Computed values

* Rh_Ru in Ru(0001) (site depth 2.1 Å): rev-vdW-DF2 h_Rh above the clean-surface top atomic plane -2.07 Å, off-center displacement of Rh 0.01 Å, Rh–Ru NN distance 2.61 Å, Rh Bader charge -0.15 e, maximum host-atom displacement Δr$_{max}$ 0.02 Å
* Rh in place of one Ru atom in the top plane of the Al/Ru-terminated RuAl(110) surface: rev-vdW-DF2 h_Rh above the clean-surface top atomic plane -0.04 Å, off-center displacement of Rh 0.02 Å, Rh–Al NN distance 2.56 Å, Rh–Ru NN distance 2.96 Å, Rh Bader charge -1.66 e, maximum host-atom displacement Δr$_{max}$ 0.02 Å